| Crystal | Case | Method | Remark | Result |
|---|---|---|---|---|
| gas-phase reaction Ir(EtCp)(CO)2 + NH3 → Ir(NH2)(CO)2 + EtCpH | - | r2SCAN-D4//PBE0-D3(BJ) | not checked against measurements | ΔH(298 K) of reaction 140.4 kJ/mol |
| gas-phase reaction SiH3Br → SiH2 + HBr | - | ωB97M(2)//PBE0-D3(BJ) | - | ΔH(298 K) of reaction 312.3 kJ/mol |
| the gas-phase reaction WOCl4 + SiH4 → W(O)HCl3 + SiH3Cl | - | ωB97M(2)//PBE0-D3(BJ) | not checked against measurements | ΔH(298 K) of reaction -5.7 kJ/mol |
| gas-phase reaction Al(dmap)(CH3)2 → Al(CH3N(CH3)CHCH(CH3)O)(CH3) + CH4 | dmap: 1-dimethylamino-2-propoxide | CCSD(T)//PBE0-D3(BJ) | not checked against measurements | enthalpy change for the reaction at 298 K 163.5 kJ/mol |
| gas-phase reaction CH3CH(CH3)NCH2 → CH3CHCH2 + CH2NH | - | ωB97M-V//PBE0-D3(BJ) | not checked against measurements | enthalpy change for the reaction at 298 K 91.8 kJ/mol |
| the gas-phase reaction SiH3(NsBu2) → SiH2 + HNsBu2 | - | CCSD(T)//PBE0-D3(BJ) | not checked against measurements | ΔH(298 K) of reaction 263.1 kJ/mol |
| gas-phase reaction Ga(dmap) + H2O → Ga(OH) + Hdmap | dmap: 1-dimethylamino-2-propoxo | CCSD(T)//PBE0-D3(BJ) | not checked against measurements | ΔH(298 K) of reaction 34.8 kJ/mol |
| protonolysis reaction In(CH$_{3}$)$_{3}$(g) + N$_{2}$H$_{4}$(g) → In(NH$_{2}$NH)(CH$_{3}$)$_{2}$(g) + CH$_{4}$(g) | - | PW6B95-D3(BJ)//ωB97X-D3(BJ) | - | molar reaction enthalpy Δ$_{r}$H at T = 298 K -46.8 kJ/mol |
| gas-phase reaction Al(C2H5)2F → Al(C2H5)2 + F | - | r2SCAN-D4//PBE0-D3(BJ) | not checked against measurements | enthalpy change for the reaction at 298 K 654.8 kJ/mol |
| gas-phase reaction Sn(OMe)4 → SnH(OMe)3 + HCHO | - | CCSD(T)//PBE0-D3(BJ) | not checked against measurements | ΔH(298 K) of reaction 101.4 kJ/mol |
| gas-phase protolysis Cu(Me-amd) + HCOOH → Cu(HCOO) + HMe-amd | HMe-amd: N,N'-dimethylacetamidine, Me-amd: N,N'-dimethylacetamidinate | ωB97M-V//ωB97X-D3(BJ) | this method missed its lab check on transition metals' reaction enthalpies | molar reaction enthalpy Δ$_{r}$H at T = 298 K -36.3 kJ/mol; ΔG of reaction at 100 °C and 1 bar -37.7 kJ/mol; ΔG of reaction at 200 °C and 1 bar -38.5 kJ/mol; ΔG of reaction at 300 °C and 1 bar -39.3 kJ/mol; ΔG of reaction at 400 °C and 1 bar -40.2 kJ/mol |
| gas-phase reaction SiH3Br → SiH3 + Br | - | ωB97M-V//PBE0-D3(BJ) | not checked against measurements | enthalpy change for the reaction at 298 K 381.1 kJ/mol |